Task: estimate the r2SCAN meta-GGA result for Y2Mn2B2C [C2/m].
Answer: log moment slope with log volume 1.95 and hydrostatic bulk modulus 125 GPa

Task: estimate the r2SCAN meta-GGA result for FePt2V [Pmmn, No. 59].
Answer: log moment slope with log volume 1.29 and hydrostatic bulk modulus 207 GPa

Task: estimate the r2SCAN meta-GGA result for CFeGaV [P-3m1, No. 164].
Answer: log moment slope with log volume 1.26 and hydrostatic bulk modulus 182 GPa

Q: What does r2SCAN meta-GGA give for La3Fe2Ge7 [Cmmm]?
A: The log moment slope with log volume is 1.34 and the hydrostatic bulk modulus is 82.0 GPa.

Q: What does r2SCAN meta-GGA give for Fe3Ga16Y4 [P4/mmm, No. 123]?
A: The log moment slope with log volume is 1.45 and the hydrostatic bulk modulus is 84.9 GPa.

Q: What does r2SCAN meta-GGA give for Cr2Ga4Sc [I4/mmm, No. 139]?
A: The log moment slope with log volume is 1.07 and the hydrostatic bulk modulus is 88.3 GPa.

Task: estimate the r²SCAN+U result for Mn3FeO8 [P63mc].
Answer: log moment slope with log volume 0.56 and hydrostatic bulk modulus 134 GPa

Task: estimate the r2SCAN meta-GGA result for Zr4Pd2O [Fd-3m].
Answer: log moment slope with log volume 5.17 and hydrostatic bulk modulus 156 GPa